DFT results

## Sn2CdO3 [Pmn21, no. 31]
r²SCAN+D3(BJ) results
volume per atom: 19.2 Å^3/atom